non-crystalline InGaZnO4, H atom (neighbours Zn at 1.53 Å (which has 2 O); nearest O at 2.53 and 2.85 Å) at an O vacancy holding one H (charge 0; as H on metal; the missing O was bonded to 1 Ga and 2 Zn; nearest metals Zn at 1.8 Å, Ga at 1.9 Å, Zn at 2.0 Å, Zn at 2.7 Å and Zn at 3.3 Å)
functional: HSE06 on r2SCAN geometries
remark: not checked against measurements; a learned potential made the glass; it may ionize in a larger cell; this form is never the stable one in HSE06
A_iso(¹H): 139 MHz
smallest-magnitude principal value of the ¹H hyperfine tensor: 136 MHz
principal value of A(¹H) with the second-largest magnitude: 138 MHz
A_max(¹H) (hyperfine principal value of largest magnitude): 144 MHz

amorphous indium gallium zinc oxide with an atomic ratio of In:Ga:Zn = 2:1:3, O atom (bonded to 2 In and 2 Zn; 3.86 Å from the defect) at two interstitial H from a split H2 (charge 0; as one H on metal and a hydroxyl; the metals nearest to either H are Zn at 1.7 Å, Zn at 1.8 Å, Zn at 2.2 Å, In at 2.6 Å and In at 2.8 Å)
functional: DFT (r2SCAN)
remark: such values missed their lab check; a learned potential made the glass
electric quadrupole coupling constant C_Q of the O-17 nucleus: -2.09 MHz
asymmetry parameter of the nuclear quadrupole interaction: 0.75

monoclinic HfO2 (space group P21/c), F on O's site next to Nb on Hf's site, in its lowest form at each charge
functional: DFT (r2SCAN)
remark: not checked against measurements
Ω_rel at q = 0: 2.6 Å³

the aqueous equilibrium [Au(NH2OH)(H2O)]⁺ + NH2OH ⇌ [Au(NH2OH)2]⁺ + H2O, ligand, in any protonation state: hydroxylamine
functional: PBE0-D3(BJ)/SMD//B3LYP-D4 with no outer waters
remark: the same calculation in ωB97M-V/SMD missed its lab check; the method's mean absolute error on like measurements is 10.0 log units
decadic logarithm of the complexation constant at 25 °C: 10.2

sapphire (Al2O3), C-C pair (C(O)–C(O)), charge +1, spin 1/2, about C1 symmetry, nucleus: Al with 5 O at 1.86 to 1.97 Å and 1 C at 2.04 Å, 2.78 Å from the atom with the most spin
functional: r2SCAN on HSE06 geometries
Voronoi spin population of the atom: 0.046 electrons

dissociation Si3H8* → SiH3SiH2SiH2* + H* on the mixed Ni/Si-terminated NiSi(111) surface precovered with 1.9 dmap per nm², 1.54 nm² cell, dmap: 1-dimethylamino-2-propoxide
functional: harmonic transition-state theory on optB88-vdW//rev-vdW-DF2
remark: the same calculation in rev-vdW-DF2 missed its lab check on clean surfaces' barriers; the layer rearranges into a lower form than its reference; the layer has a lower arrangement that the search missed; getting through the layer probably has a higher barrier; no saddle, as the path falls straight to the products
log10 kb (s⁻¹ per site, unit coverages) at 300 °C: -0.6

HfO2/SiO2 on Si0.5Ge0.5(001) pseudomorphically strained to Si, model's 18 Hf atoms bonded to six O in the amorphous HfO2 in a stack
functional: PBEsol on HSE06 geometries
remark: atoms' shifts narrowly missed their lab check; one small model of the interface; the alloy is an ordered stand-in; the frozen core made Hf's shifts 21% too large in test molecules
mean initial-state ΔBE(Hf 4f) relative to the a-HfO2 interior average: -0.04 eV
initial-state Hf 4f XPS shift (minimum, referenced to the average peak position inside the amorphous HfO2 film): -0.41 eV
max initial-state ΔEB(Hf 4f) relative to the average EB inside the amorphous HfO2: 0.23 eV

pristine (111) facet of Ag, ordered monolayer of the phosphonic acid C6H7O3P (R-PO(OH)2 → RPO3* + H2, R = phenyl), coverage 3.47 molecules nm⁻², 1 per surface cell
functional: rev-vdW-DF2
avg. no. of bonds to substrate: 6 per molecule
mean molecule–substrate oxygen–silver bond distance: 2.35 Å

acac loss from adsorbed Ru(acac)2(CO)2, giving Ru(acac)(CO)2* and acac*, over Ru(10-15) at a precoverage of 8.9 H atoms per nm², 1.69 nm² cell, acac: acetylacetonate
functional: harmonic transition-state theory on r2SCAN+rVV10//rev-vdW-DF2
remark: the same calculation in rev-vdW-DF2 missed its lab check on clean surfaces' barriers; the barrier may be too high, as the path starts above the reactants' lowest state; DFT didn't follow the whole path; may be too fast, as any rise to the separated fragments isn't counted
log10 k_fwd (s⁻¹) at 200 °C: 7.6
log10 k_fwd (s⁻¹) at 300 °C: 8.5
log10 k_fwd (s⁻¹) at 400 °C: 9.1

wet-etch step in which aqueous HF2⁻ with NH4⁺ cleaves the Ge-Ge bond of Ge(OH)3-GeH3 (cluster model of Ge), associative mechanism, 3 additional explicit waters, preformed etchant complex at 1 mol/L
functional: PBE0-D3(BJ)/SMD//B3LYP-D4
remark: this method missed its lab check
free energy of the pre-reaction complex with respect to the isolated reactants at 25 °C: 22.9 kJ/mol
Gibbs energy of activation for TS1 measured from the separated reactants (Ge-F formation and H transfer, 25 °C): 47.0 kJ/mol
Gibbs energy change from the separated reactants to the first intermediate (adduct) at 25 °C: 31.1 kJ/mol
free energy of the second transition state (Ge–Ge bond breaking) with respect to the isolated reactants at 25 °C: 144.3 kJ/mol
ΔG(separated reactants → Int2) at 25 °C, with the bond cleaved and a new substituent on the central atom: 135.3 kJ/mol
ΔG(TS3, H transfer) vs. separated reactants at 25 °C: 140.8 kJ/mol

amorphous In-Ga mixed oxide with a molar In-to-Ga ratio of 1:1, O atom (neighbours Ga at 1.88 Å (which has 4 O), In at 2.10 Å (6 O), In at 2.13 Å (4 O); 3.15 Å from the defect) at an O vacancy holding one H (charge -1; as H on metal; the missing O was bonded to 2 In and 2 Ga; nearest metals Ga at 2.3 Å, In at 2.3 Å, Ga at 2.5 Å, In at 2.7 Å and Ga at 2.8 Å)
functional: r2SCAN ΔSCF
remark: not checked against measurements; a learned potential made the glass; it may ionize in a larger cell; metals trap two of the electrons, and in HSE06 such forms are almost never as stable as charge +1; without the cell's charged background, about 0.2 eV higher per unit of positive charge
O 1s core-level binding energy shift relative to the O average in the defect-free film: -0.85 eV

homogeneous gas-phase protolytic reaction between GaF3 and HBr producing GaBrF2 and HF
functional: r2SCAN-D4//ωB97X-D3(BJ)
enthalpy change of the reaction at 298 K: -42.9 kJ/mol

HfO2/GaN(0001), N dangling bond (backed by three Ga) (charge +1; 0.9 Å into the GaN from the interface at the N face (000-1) of GaN; nearest its centre are N at 0.0 Å, O at 1.5 Å and Ga at 1.9 Å) in a stack
functional: PBEsol on HSE06 geometries
remark: atoms' shifts narrowly missed their lab check; one small model of the interface; the defect has rebonded away from its first site
defect-induced Ga 2p BE shift in the initial-state approximation (one atom, 3.2 Å from the defect center): 0.11 eV
mean initial-state N 1s core-level shift (CLS) in binding energy due to the defect for 2 atoms at 3.3 Å from its centre (lower in value of 2 inequivalent sets there): 0.07 eV
defect-induced N 1s XPS binding energy shift in the initial-state approximation for the one atom of the higher-valued of 2 types located 3.3 Å from the center of the defect: 0.16 eV
defect-induced Hf 4f BE shift in the initial-state approximation (one atom, 3.4 Å from the defect center): 0.17 eV

bare GaAs(001)-c(4×4) (β structure), reaction H2Se(g) → SeH* + H* (dissociative adsorption) at the two atoms of one dimer (bare As and bare As), at the center dimer of a dimer block, 1.28 nm² supercell
functional: r2SCAN+rVV10
difference in zero-point energy between the transition state and the adsorbed state: -0.04 eV
ΔZPE of the transition state relative to the separated reactants: -0.01 eV
ZPE correction to the adsorption energy of the unreacted adsorbed state: 0.03 eV
ZPE contribution to the overall reaction energy, from the separated reactants to the product: 0.05 eV

cleavage of the Si–O bond by aqueous OH⁻ in the SiF3-OSiH3 cluster model of SiO2, 1 extra explicit H2O, 1 M etchant, associative mechanism
functional: ωB97M-V/SMD//B3LYP-D4
remark: this method missed its lab check; the change with temperature is unreliable; with so few waters the barrier may be far off
Gibbs energy of activation at 80 °C taken as the largest increase from the reactants or any preceding minimum: 86.8 kJ/mol
log10 of the reaction rate per bond in 1/s from the Eyring equation at 80 °C with 1 M etchant: 0.0

AlN(10-10) with every surface Al capped by one NH2 and every surface N by one H, reaction N-H* + AlH3(NMe3) → N-AlH2(NMe3)* + H2 (first ligand exchange), simulation cell of area 0.93 nm²
functional: rev-vdW-DF2//r2SCAN+rVV10
remark: not checked against measurements; other bonds change too
net energy change from isolated reactants to isolated products: -1.69 eV
energy of the adsorbed products relative to the separated reactants, prior to desorption: -1.75 eV
gaseous product desorption energy: 0.06 eV

hexagonal La2O3 (space group P-3m1), Si on La's site next to a vacancy of O, charge 0, spin 1/2, on the O site with 4 La at a mean 2.39 Å, about Cs symmetry, nucleus: Si with 3 O at 1.71 to 1.74 Å, part of the defect, 3.96 Å from the atom with the most spin
functional: PBEsol on HSE06 geometries
remark: this charge is never the stable one; the isotropic part lacks core polarization
isotropic hyperfine interaction with the ²⁹Si nucleus: -13.7 MHz
²⁹Si dipolar hyperfine coupling T (A∥ = a_iso + 2T): -1.07 MHz

OH-terminated α-cristobalite SiO2(101) with 4.9 OH nm⁻² as single silanols, reaction O-AlBr2* + H2O → O-AlBr(OH)* + HBr (co-reactant's ligand exchange; following O-H* + AlBr3 → O-AlBr2* + HBr; the grafted Al is bonded to one O and one OH of the surface), simulation cell of area 1.63 nm²
functional: r2SCAN+rVV10
remark: the saddle covers only part of the step
ZPE(TS) − ZPE(adsorbed reactants): -0.03 eV
zero-point energy of the transition state relative to that of the isolated reactants: 0.08 eV

GaN (space group P63mc), arsenic on the nitrogen site at the undissociated basal-plane screw dislocation, Burgers vector 1/3⟨11-20⟩, line along ⟨11-20⟩, core structure: shuffle set, in the middle of a six-membered ring, one defect per 12.7 Å of line
functional: dielectric-dependent r2SCAN hybrid on r2SCAN geometries
remark: the same calculation in r2SCAN missed its lab check in Si
binding energy to the dislocation in charge state 0 (positive = attractive): 1.33 eV

rutile GeO2, Tc replacing Ge (Tc(Ge)), charge +2, spin 1/2, about D2h symmetry, nucleus: O with 3 Ge at 1.89 to 1.90 Å, 3.44 Å from the atom with the most spin, mean of 4 alike
functional: DD-PBE0 on HSE06 geometries
¹⁷O A_iso: -5.34 MHz
¹⁷O anisotropic hfi parameter (A∥ − a)/2: -1.77 MHz
e²qQ/h for ¹⁷O: 8.25 MHz
Voronoi spin population of the atom: 0.009 electrons

non-crystalline Ga2O3, O atom (bonded to 3 Ga; 3.65 Å from the defect) at an O vacancy holding one H (charge -1; as H on metal; the missing O was bonded to 3 Ga; nearest metals Ga at 1.6 Å, Ga at 1.9 Å, Ga at 2.1 Å, Ga at 3.2 Å and Ga at 3.4 Å)
functional: DFT (r2SCAN)
remark: not checked against measurements; a learned potential made the glass; metals trap two of the electrons; without the cell's charged background, about 0.2 eV higher per unit of positive charge; with the core hole its sign may differ
initial-state chemical shift of the O 1s binding energy from its mean in the defect-free film: 0.10 eV
ΔEB(O 1s, initial state) with respect to the same site in the defect-free cell: 0.06 eV

interface-adjacent H interstitial in the Al2O3/In0.5Ga0.5As(110) heterostructure, 8.0 Å into the In0.5Ga0.5As from interface 2, the lower (110) face of In0.5Ga0.5As against Al2O3, bonded to 1 As at charge +1, bonded to 1 Ga at charge -1
functional: DFT (r2SCAN)
remark: one site in one model; a metastable level in HSE06; its depth differs with its charge; the same calculation in HSE06 missed its lab check
(0/-1) charge transition level above the VBM of In0.5Ga0.5As: 0.08 eV

interstitial hydrogen near the interface between amorphous Al2O3 and monolayer MoS2, 0.4 Å into the amorphous Al2O3 from interface 1, bonded to 1 O at charge +1, bonded to 1 S at charge -1, Fermi level at the VBM of monolayer MoS2, against H2 molecules
functional: r2SCAN+rVV10
remark: one site in one model; not checked against measurements
defect formation energy in charge state +1: -1.75 eV
defect formation energy in charge state -1: 3.02 eV

h-BN-like bulk Al0.67Sc0.33N (layers kept flat) with 8.33% cation-site Hf and 8.33% anion-site C substitution, fully relaxed Al28Sc16Hf4C4N44 supercell, one special quasi-random structure
functional: r2SCAN+rVV10
effective coordination number of Al: 4.4
mean bond length of aluminum atoms: 1.986 Å
effective coordination number of Sc: 4.8
mean bond length of scandium atoms: 2.126 Å
effective coordination number of Hf: 4.8
mean bond length of hafnium atoms: 2.112 Å